Q: What does r²SCAN (VASP, relaxed) give for B for Ge in plane 4 (site 3, with 1 Ge and 3 Si as neighbours) at a contact of amorphous Ti0.50(Si,Ge)0.50 on Si0.5Ge0.5, sample 2?
A: The E_seg (bulk → site) is -0.449 eV, the change in electron barrier height (ΔΦB,n) is 0.655 eV and the ΔV on dopant incorporation is -13.8 Å³.

Task: estimate the r²SCAN (our DFT code, unrelaxed) result for Sb for Si in plane 2 (site 3, with 1 Ti, 2 Ge and 2 Si as neighbours) at a contact of amorphous Ti0.62(Si,Ge)0.38 on Si0.5Ge0.5, sample 2.
Answer: E_seg (bulk → site) -0.732 eV and change in electron barrier height (ΔΦB,n) -0.276 eV

Task: estimate the r²SCAN (VASP, relaxed) result for the In dopant occupying Si site 3 in plane 1 of an amorphous Ti0.50Si0.50 contact to Si (4 Ti and 2 Si nearest neighbors, sample 7).
Answer: E_seg (bulk → site) -1.31 eV, change in electron barrier height (ΔΦB,n) 0.0132 eV and ΔV on dopant incorporation 8.72 Å³

Task: estimate the PET-MAD (a learned potential, unrelaxed) result for Ga for Ge in the film (site 3, with 4 Ti and 2 Si as neighbours) at a contact of amorphous Ti0.33(Si,Ge)0.67 on Si0.5Ge0.5, sample 3.
Answer: E_seg (bulk → site) 0.275 eV

Q: What does HSE06 with spin–orbit coupling give for Se substituting for Si in plane 3 (site 2, 4 Si neighbors) at the a-Ti0.50Si0.50/Si interface, sample 21?
A: The E_seg (bulk → site) is -1.51 eV and the change in electron barrier height (ΔΦB,n) is -0.624 eV.

Task: estimate the HSE06 with spin–orbit coupling result for the As-on-Ge substitutional defect in the amorphous Ti0.50(Si,Ge)0.50 overlayer on Si0.5Ge0.5 (contact sample 7, site 3, neighbouring atoms: 1 Ti and 3 Si).
Answer: E_seg (bulk → site) -1.21 eV and change in electron barrier height (ΔΦB,n) -0.126 eV

Q: What does r²SCAN (VASP, relaxed) give for the P_Si defect coordinated to 3 Ge and 1 Si at site 1 in plane 3 of Si0.5Ge0.5/a-Ti0.33(Si,Ge)0.67 junction sample 4?
A: The E_seg (bulk → site) is -0.475 eV, the change in electron barrier height (ΔΦB,n) is -0.403 eV and the ΔV on dopant incorporation is -0.580 Å³.

Task: estimate the PET-MAD (a learned potential, unrelaxed) result for sample 5 of the Si/amorphous Ti0.50Si0.50 junction with Si replaced by S at site 3 of the film (neighbour shell of 7 Ti and 2 Si).
Answer: E_seg (bulk → site) -1.41 eV

Task: estimate the HSE06 with spin–orbit coupling result for S for Ge in the film (site 8, with 9 Ti as neighbours) at a contact of amorphous Ti0.62(Si,Ge)0.38 on Si0.5Ge0.5, sample 3.
Answer: E_seg (bulk → site) -3.05 eV and change in electron barrier height (ΔΦB,n) -0.0841 eV

Q: What does r²SCAN (VASP, relaxed) give for B for Si in plane 5 (site 1, with 4 Si as neighbours) at a contact of amorphous Ti0.50Si0.50 on Si, sample 13?
A: The E_seg (bulk → site) is -0.366 eV, the change in electron barrier height (ΔΦB,n) is 0.988 eV and the ΔV on dopant incorporation is -12.1 Å³.

Task: estimate the r²SCAN (our DFT code, on VASP's structure) result for As for Si in plane 4 (site 4, with 4 Si as neighbours) at a contact of amorphous Ti0.50Si0.50 on Si, sample 14.
Answer: E_seg (bulk → site) -0.314 eV and change in electron barrier height (ΔΦB,n) -0.450 eV